Simulation summary

| formula | functional | aggregate shear modulus [GPa] | Young's modulus of a randomly oriented polycrystal [GPa] | ν (polycrystalline) | second-order elastic constant C11 [GPa] | second-order elastic constant C12 [GPa] | second-order elastic constant C13 [GPa] |
|---|---|---|---|---|---|---|---|
| post-perovskite CaIrO3 | RPBE | 66.9 | 174 | 0.299 | 348 | 75.1 | 53.7 |